Calculated properties

Crystal & Space group & System & Theory & Remark & Surface energy σ [J/m2] \\
\hline
chalcopyrite CuInS$_{2}$ & - & (1 1 0) slab, film thickness 5.9 Å & MACE-MPA-0+D3(BJ) (machine-learned potential) & - & 0.68 \\
MoGeSi & I4mm & (1 1 0) slab, film thickness 7.0 Å & PBE & - & 1.88 \\
Mn & Fm$\bar{3}$m & (1 1 0) slab, film thickness 16.1 Å & PBE & doubtful & 2.96 \\
ZrGe & P63/mmc & (10-10) surface, 13.2 Å film & MACE-MPA-0 (machine-learned potential) & - & 1.13 \\
ordered Ge$_{0.5}$Sn$_{0.5}$O$_{2}$ & Cmmm & (0 1 0) slab, film thickness 6.6 Å & rigid-ion Morse (force field) & - & 1.78 \\
ordered Sc$_{0.5}$In$_{0.25}$Ga$_{0.25}$N & P4/mmm & (1 1 0) slab, film thickness 4.5 Å & MACE-MPA-0 (machine-learned potential) & - & 0.92 \\
thortveitite-type Sc$_{2}$Si$_{2}$O$_{7}$ & - & (1 1 0) slab, film thickness 10.3 Å & LDA & doubtful: it includes the strain energy of another functional's geometry & 1.18 \\
L10 MnGa & - & (1 0 1) slab, film thickness 13.1 Å & PBE & - & 1.28 \\